First-principles data

With PBEsol+U, we obtain for ZnCd2F2Br4 [I4/mmm] a calculated bandgap energy of 1.71 eV.

Calculations on a (010)-oriented SiGe2N4 surface [P21/m] (film thickness 6.0 Å) with DFT-PBEsol yield a calculated bandgap energy of 1.38 eV.

Calculations on BiSb3S6 [Cm] with rev-vdW-DF2 yield a calculated bandgap energy of 0.71 eV.

Calculations on Ta4CP3 [Pm-3m] with DFT-r2SCAN yield a calculated bandgap energy of 0.00 eV.

Calculations on a (10-10)-oriented film of Ru (approximately 12 Å thick, with Ir on the outermost Ru sites) with DFT-PBE yield a calculated bandgap energy of 0.00 eV.

With revPBE, we obtain for a (110)-oriented film of ScN (approximately 10 Å thick, with Ta on the outermost Sc sites) a calculated bandgap energy of 0.00 eV.

Calculations on the (100) surface of ZrAgZnC2 [I-4m2] (4.1 Å film) with DFT-PBE yield a calculated bandgap energy of 0.00 eV.

With DFT-PBE, we obtain for the (010) surface of TiSi [Cmmm] (8.2 Å film) a calculated bandgap energy of 0.00 eV. Measurements on bulk TiSi (Pnma) find a band gap of 0 eV (metallic, no gap).